With MACE-MPA-0 (machine-learned potential), we obtain for the (100) surface plane of Ba-Sr-Mg-Bi compound BaSrMg2Bi4 [I4mm, no. 107] (film thickness 11.6 Å) a surface energy of 0.51 J/m². With r2SCAN, we obtain for the (100) surface plane of Cr-Co compound CrCo5 [C2/m, no. 12] (film thickness 11.0 Å) (remark: doubtful) a density of states within about 0.2 eV of the Fermi level of 0.896 states/eV per atom, a spin polarisation near the Fermi level of -40.93 % and a largest spin moment on one atom of 2.994 μB. Calculations on Pb substituting for Al (site 2 of 3) in In3Al3P5Sb [P3m1] (1 in 12) with HSE06 (remark: doubtful: it includes the strain energy of another functional's geometry) yield a substitution energy of 1.95 eV. With r2SCAN+SOC, we obtain for the (010) surface plane of CdSiN2 [Pna2_1, no. 33] (film thickness 6.7 Å) an electron affinity of 3.93 eV. Calculations on GaCaAsO [P6_3mc, no. 186] with MACE-MPA-0+D3(BJ) (machine-learned potential) yield a volume of 18.6 Å³ per atom. With r2SCAN, we obtain for a Zr dopant on an Y site (10-fold site) in Y-Pd compound Y3Pd2 [R-3, no. 148] (substituted fraction x = 1/18) a substitution energy of 0.67 eV. Calculations on a Pd dopant on an Ag site (next to 8 Ag and 4 Al) in Ag-Al compound Ag3Al [C2/c, no. 15] (substituted fraction x = 1/24) with HSE06 (remark: doubtful: it includes the strain energy of another functional's geometry) yield a substitution energy of -1.17 eV. With LAK, we obtain for Mg6TeSe5 [C2/m, no. 12] an energy of formation of -1.21 eV per atom. Calculations on the (110) surface of LaTeO4F [C2/m] (11.8 Å film) with LDA yield a theoretical smallest direct gap of 3.138 eV. With r2SCAN+D3(BJ)-ATM, we obtain for a 2D sheet of CaOCl [C2/m, no. 12] (thickness of 3 layers) an ionization potential of 7.69 eV. Calculations on a Bi dopant on a Zr site (site 3 of 3) in Hf3Zr5N8 (hafnium zirconium nitride) [R-3m, no. 166] (substituted fraction x = 1/10) with r2SCAN+SOC (remark: doubtful: it includes the strain energy of another functional's geometry) yield a substitution energy of 8.13 eV. With GAM, we obtain for the (10-10) surface of Sc3PtZn3Si2 [P-62m] (22.5 Å film) a work function of 3.22 eV. Calculations on the (10-10) surface plane of K5CuSb2 (potassium copper antimonide) [R-3m, no. 166] (film thickness 6.8 Å) with HISS (remark: doubtful) yield a work function of 2.47 eV. With PET-OMAD-S+D3(BJ) (machine-learned potential), we obtain for Al2SnSe [I-42d] an elastic constant C44 of 28.48 GPa, a highest zone-centre vibration of the computed cell of 347.7 cm⁻¹, a Poisson's ratio (Hill average) of 0.313, a longitudinal speed of sound in a polycrystal of 4.571 km/s, a transverse speed of sound in a polycrystal of 2.383 km/s and an elastic Debye temperature of 268.6 K. Calculations on the (11-20) surface of ScAgSn [P-6m2] (7.0 Å film) with vdW-DF yield a density of states within about 0.2 eV of the Fermi level of 0.777 states/eV per atom. Calculations on HfTiAu2 [C2/m] with MACE-MPA-0 (machine-learned potential) yield a shear modulus (Hill average) of 26.51 GPa, a Young's modulus (Hill average) of 74.28 GPa, a highest zone-centre vibration of the computed cell of 171.3 cm⁻¹, an energy of mixing from TiAu and HfAu in the Pmma structure of 8.313 meV/atom, a Poisson's ratio (Hill average) of 0.401 and a longitudinal speed of sound in a polycrystal of 3.384 km/s.